First-principles data

| Compound | Symmetry | System | Method | Remark | Result |
|---|---|---|---|---|---|
| GeLaNPd (100) surface | P4/nmm | 7.9 Å film | r²SCAN | - | mean nearest-neighbor separation 2.169 Å; film thickness t from the outermost nuclear positions 6.458 Å; shortest interatomic distance 1.894 Å |
| CuPd6Zn2 (100) surface | Fmmm | 6.0 Å film | r²SCAN | - | mean nearest-neighbor separation 2.548 Å; film thickness t from the outermost nuclear positions 4.094 Å; shortest interatomic distance 2.511 Å |
| ClCsF6 (11-20) surface | R-3 | 3.9 Å film | r²SCAN | - | mean nearest-neighbor separation 1.957 Å; film thickness t from the outermost nuclear positions 2.790 Å; shortest interatomic distance 1.780 Å |
| BiCu3Sn2 (10-10) surface | P63/mmc | 3.6 Å film | r²SCAN | - | mean nearest-neighbor separation 2.581 Å; film thickness t from the outermost nuclear positions 2.204 Å; shortest interatomic distance 2.524 Å |
| HfSnZr (100) surface | P4/nmm | 4.1 Å film | r²SCAN | - | mean nearest-neighbor separation 2.894 Å; film thickness t from the outermost nuclear positions 2.798 Å; shortest interatomic distance 2.869 Å |
| Rb2CuTaSe4 | Fddd | (010) surface, 17.3 Å film | HSE06 | - | mean nearest-neighbor separation 2.679 Å; film thickness t from the outermost nuclear positions 16.64 Å; shortest interatomic distance 2.388 Å |
| Al8GeIr2 (010) surface | C2/m | 14.2 Å film | r²SCAN | - | mean nearest-neighbor separation 2.507 Å; film thickness t from the outermost nuclear positions 11.94 Å; shortest interatomic distance 2.422 Å |
| VRuNiGa | I-4m2 | (100) surface, 3.8 Å film | r²SCAN | - | mean nearest-neighbor separation 2.449 Å; film thickness t from the outermost nuclear positions 2.425 Å; shortest interatomic distance 2.392 Å |
| Ti6C5O | C2/m | (010) surface, 9.1 Å film | r²SCAN | - | mean nearest-neighbor separation 2.061 Å; film thickness t from the outermost nuclear positions 7.604 Å; shortest interatomic distance 2.002 Å |
| Zr3Ir2PdAl3 | - | (10-10) film, about 12 Å thick (on the ordered crystal's own axes), with Ti for the outermost Zr | GGA-PBEsol | - | mean nearest-neighbor separation 2.592 Å; thickness excluding van der Waals radii 10.44 Å; nearest-neighbour separation between a substitutional atom and the host film 2.485 Å |
| As2IrLa | - | (11-20)-oriented film, about 10 Å thick (on the ordered crystal's own axes), with Pr for the outermost La | GGA-PBEsol | - | mean nearest-neighbor separation 2.579 Å; thickness excluding van der Waals radii 8.382 Å; nearest-neighbour separation between a substitutional atom and the host film 2.914 Å |
| AlCu2Sc3 (101) surface | P4/mmm | 9.2 Å film | r²SCAN | - | mean nearest-neighbor separation 2.743 Å; film thickness t from the outermost nuclear positions 7.803 Å; shortest interatomic distance 2.589 Å |
| BiZr8 (001) surface | I4/mmm | 8.4 Å film | r²SCAN | - | mean nearest-neighbor separation 3.045 Å; film thickness t from the outermost nuclear positions 6.848 Å; shortest interatomic distance 3.001 Å |
| tellurobismuthite (Bi2Te3) | - | ultrathin sheet, 2 layers | r2SCAN+D3(BJ) | - | mean nearest-neighbor separation 3.097 Å; thickness excluding van der Waals radii 18.06 Å; average spacing between neighboring layers 10.53 Å |
| Ga2HgSe2 (010) surface | C2/m | 5.6 Å film | GGA-PBEsol | - | mean nearest-neighbor separation 2.522 Å; film thickness t from the outermost nuclear positions 4.136 Å; shortest interatomic distance 2.290 Å |
| Nb (001) surface | Cccm | 4.8 Å film | r²SCAN | - | mean nearest-neighbor separation 2.632 Å; film thickness t from the outermost nuclear positions 2.165 Å; shortest interatomic distance 2.632 Å |
| ThS2 | Fm-3m | (311) surface, 11.9 Å film | HSE06 | - | mean nearest-neighbor separation 2.724 Å; film thickness t from the outermost nuclear positions 10.98 Å; shortest interatomic distance 2.592 Å |
| Ag4InSc5 (110) surface | P4/mmm | 4.8 Å film | r²SCAN | - | mean nearest-neighbor separation 2.790 Å; film thickness t from the outermost nuclear positions 3.295 Å; shortest interatomic distance 2.760 Å |
| AsSY (010) surface | Pnma | 9.4 Å film | GGA-PBEsol | - | mean nearest-neighbor separation 2.645 Å; film thickness t from the outermost nuclear positions 7.673 Å; shortest interatomic distance 2.575 Å |
| AlCTa2 MAX phase (11-20) surface | P63/mmc | 6.1 Å film | r²SCAN | - | mean nearest-neighbor separation 2.238 Å; film thickness t from the outermost nuclear positions 4.584 Å; shortest interatomic distance 2.046 Å |
| Al3Hf2Ru (10-10) surface | P63/mmc | 13.6 Å film | r²SCAN | - | mean nearest-neighbor separation 2.715 Å; film thickness t from the outermost nuclear positions 12.31 Å; shortest interatomic distance 2.550 Å |
| CePt (110) surface | Cmcm | 7.2 Å film | GGA-PBEsol | - | mean nearest-neighbor separation 2.819 Å; film thickness t from the outermost nuclear positions 5.907 Å; shortest interatomic distance 2.797 Å |
| NbP2 (010) surface | C2/m | 9.7 Å film | r²SCAN | - | mean nearest-neighbor separation 2.405 Å; film thickness t from the outermost nuclear positions 8.281 Å; shortest interatomic distance 2.156 Å |
| Au2CaMg | - | (10-10)-oriented film, about 9 Å thick (on the ordered crystal's own axes), with Zn for the outermost Au | GGA-PBEsol | - | mean nearest-neighbor separation 2.783 Å; thickness excluding van der Waals radii 7.920 Å; nearest-neighbour separation between a substitutional atom and the host film 2.728 Å |
| UIr2Si2 | P4/nmm | (100) surface, 8.1 Å film | GGA-PBEsol | not the ground state | mean nearest-neighbor separation 2.482 Å; film thickness t from the outermost nuclear positions 6.518 Å; shortest interatomic distance 2.344 Å |
| AsBaF (010) surface | C2/m | 6.7 Å film | r²SCAN | - | mean nearest-neighbor separation 2.542 Å; film thickness t from the outermost nuclear positions 4.321 Å; shortest interatomic distance 2.485 Å |
| Co3Ni2Pt3 (010) surface | Immm | 9.3 Å film | GGA-PBEsol | - | mean nearest-neighbor separation 2.509 Å; film thickness t from the outermost nuclear positions 7.485 Å; shortest interatomic distance 2.448 Å |
| BaRh2Zn (11-20) surface | R3m | 6.6 Å film | r²SCAN | - | mean nearest-neighbor separation 2.608 Å; film thickness t from the outermost nuclear positions 5.012 Å; shortest interatomic distance 2.412 Å |
| GeSeSnTe (11-20) surface | R3m | 4.2 Å film | r²SCAN | - | mean nearest-neighbor separation 2.676 Å; film thickness t from the outermost nuclear positions 2.003 Å; shortest interatomic distance 2.599 Å |
| Mg2O3Zn (100) surface | Cmc21 | 9.8 Å film | HSE06 | - | mean nearest-neighbor separation 1.931 Å; film thickness t from the outermost nuclear positions 8.180 Å; shortest interatomic distance 1.890 Å |
| Al2Ru (101) surface | I4/mmm | 5.9 Å film | r²SCAN | - | mean nearest-neighbor separation 2.515 Å; film thickness t from the outermost nuclear positions 4.719 Å; shortest interatomic distance 2.508 Å |
| In2Ir (110) surface | Fm-3m | 11.2 Å film | r²SCAN | - | mean nearest-neighbor separation 2.712 Å; film thickness t from the outermost nuclear positions 8.972 Å; shortest interatomic distance 2.679 Å |